At the LC-ωPBE-D3(BJ)/SMD//B3LYP-D4 level, the aqueous reaction with reactants HF and Al(OH)₂(PH₂)(H₂O) and products PH₃ and AlF(OH)₂(H₂O) (1 molar in pure water, molecules treated as undissociated, explicit solvent omitted) (remark: checked against only a few measurements; the continuum hydrates HF too weakly) shows a ΔG_rxn at 25 °C of -142.6 kJ/mol.
At the ωB97M-V/C-PCM//B3LYP-D4 level, the aqueous reaction HF + H4F2N2Si2 (SMILES F[Si]1(F)N[SiH2]N1) → SiF3(NHSiH2NH2) (1 molar in pure water, molecules treated as undissociated, explicit solvent omitted) (remark: checked against only a few measurements) shows a ΔG_rxn at 25 °C of -122.6 kJ/mol.
At the PBE0-D3(BJ)/SMD//B3LYP-D4 level, the aqueous reaction H2O2 + H16GeO2Si9 (SMILES O[Si]1(O)[SiH]2[SiH2][SiH]3[SiH2][SiH]([SiH2]2)[SiH2][GeH]1[SiH2]3) → H2O + H16GeO3Si9 (SMILES O[Si]1(O)[O][GeH]2[SiH2][SiH]3[SiH2][SiH]([SiH2][SiH]1[SiH2]3)[SiH2]2) (undissociated molecules at 1 mol/L in pure water, no explicit solvent) (remark: checked against only a few measurements) shows a ΔG_rxn at 25 °C of -424.8 kJ/mol.
According to LC-ωPBE-D3(BJ)/SMD//B3LYP-D4, the aqueous reaction with reactants S(O)₂(OH)(OOH) and GeH(SiH₃)₃ and products H₂SO₄ and GeH(SiH₃)₂(OSiH₃) (1 molar in pure water, molecules treated as undissociated, explicit solvent omitted) (remark: checked against only a few measurements) has a ΔG_rxn at 25 °C of -429.3 kJ/mol.
At the r²SCAN-D4/SMD//B3LYP-D4 level, the aqueous reaction HOCl + SiH3(GeH3) → HCl + GeH2(OH)(SiH3) (undissociated molecules at 1 mol/L in pure water, no explicit solvent) (remark: checked against only a few measurements) shows a ΔG_rxn at 25 °C of -264.7 kJ/mol.
At the LC-ωPBE-D3(BJ)/SMD//B3LYP-D4 level, the aqueous reaction HF + SiF3(CH2OH) → CH3OH + SiF4 (undissociated molecules at 1 mol/L in pure water, no explicit solvent) (remark: checked against only a few measurements; the continuum hydrates HF too weakly) shows a ΔG_rxn at 25 °C of -115.6 kJ/mol.
According to ωB97M-V/SMD//B3LYP-D4, the aqueous reaction with reactants HCl and TiF₃(NH₂) and products NH₃ and TiF₃Cl (1 molar in pure water, molecules treated as undissociated, explicit solvent omitted) (remark: checked against only a few measurements) has a ΔG_rxn at 25 °C of -50.6 kJ/mol and a ΔE_rxn (electronic) of -61.5 kJ/mol.
According to PBE0-D3(BJ)/SMD//B3LYP-D4, the aqueous reaction with reactants H₂O and Si(SiH₃)₃(NHSiH₃) and products SiH₃(NH₂) and Si(OH)(SiH₃)₃ (1 molar in pure water, molecules treated as undissociated, explicit solvent omitted) (remark: checked against only a few measurements) has a ΔG_rxn at 25 °C of -21.7 kJ/mol.
According to r²SCAN-D4/SMD//B3LYP-D4, the aqueous reaction with reactants SiH₂F(SiH₃) and H₂O and products SiHF(OH)(SiH₃) and H₂ (1 molar in pure water, molecules treated as undissociated, explicit solvent omitted) (remark: checked against only a few measurements) has a ΔG_rxn at 25 °C of -86.4 kJ/mol.
At the LC-ωPBE-D3(BJ)/SMD//B3LYP-D4 level, the aqueous reaction with reactants NH₂OH and SiH₂(OH)(GeH₃) and products SiH₂(OH)(ONH₂) and GeH₄ (1 molar in pure water, molecules treated as undissociated, explicit solvent omitted) (remark: checked against only a few measurements) shows a ΔG_rxn at 25 °C of -80.5 kJ/mol.
At the LC-ωPBE-D3(BJ)/SMD//B3LYP-D4 level, the aqueous reaction H3PO4 + H8O13Si8 (SMILES O[Si]12O[SiH]3O[SiH]4O[SiH]5O[SiH](O3)O[SiH](O[SiH](O5)O[SiH](O4)O1)O2) → H2O + H9O16PSi8 (SMILES O=P(O)(O)O[Si]12O[SiH]3O[SiH]4O[SiH]5O[SiH](O3)O[SiH](O[SiH](O5)O[SiH](O4)O1)O2) (1 molar in pure water, molecules treated as undissociated, explicit solvent omitted) (remark: checked against only a few measurements) shows a ΔG_rxn at 25 °C of 11.0 kJ/mol.
At the LC-ωPBE-D3(BJ)/SMD//B3LYP-D4 level, the aqueous reaction S(O)2(OH)(OOH) + SiH3(GeH3) → H2SO4 + SiH3(OGeH3) (undissociated molecules at 1 mol/L in pure water, no explicit solvent) (remark: checked against only a few measurements) shows a ΔG_rxn at 25 °C of -446.1 kJ/mol.
According to LC-ωPBE-D3(BJ)/SMD//B3LYP-D4, the aqueous reaction H2O2 + AlCl2(NH2)(H2O) → AlCl2(ONH2)(H2O) + H2O (undissociated molecules at 1 mol/L in pure water, no explicit solvent) (remark: checked against only a few measurements) has a ΔG_rxn at 25 °C of -95.6 kJ/mol.
At the ωB97M-V/SMD//B3LYP-D4 level, the aqueous reaction S(O)2(OH)(OOH) + H16OSi10 (SMILES O[Si]12[SiH2][SiH]3[SiH2][SiH]([SiH2][SiH]([SiH2]3)[SiH2]1)[SiH2]2) → H2SO4 + H16O2Si10 (SMILES O[Si]12O[SiH2][SiH]3[SiH2][SiH]([SiH2][SiH]([SiH2]3)[SiH2]1)[SiH2]2) (undissociated molecules at 1 mol/L in pure water, no explicit solvent) (remark: checked against only a few measurements) shows a ΔG_rxn at 25 °C of -521.4 kJ/mol and a ΔE_rxn (electronic) of -525.4 kJ/mol.
At the DLPNO-CCSD(T)/CBS//B3LYP-D4 plus ωB97M-V/SMD solvation level, the solution-phase process SiF₃(N(CH₃)(SiH₃)) + HF → SiH₃(NHCH₃) + SiF₄ (solvent: water) (1 molar in pure water, molecules treated as undissociated, explicit solvent omitted) (remark: checked against only a few measurements; the continuum hydrates HF too weakly) shows a ΔG_rxn at 25 °C of -49.1 kJ/mol.
At the r²SCAN-D4/SMD//B3LYP-D4 level, the aqueous reaction HF + H7FO6Si5 (SMILES F[Si]12O[SiH2]O[SiH](O[SiH2]O1)O[SiH2]O2) → H8F2O6Si5 (SMILES O[SiH2]O[SiH]1O[SiH2]O[Si](F)(F)O[SiH2]O1) (1 molar in pure water, molecules treated as undissociated, explicit solvent omitted) (remark: checked against only a few measurements; the continuum hydrates HF too weakly) shows a ΔG_rxn at 25 °C of -17.0 kJ/mol.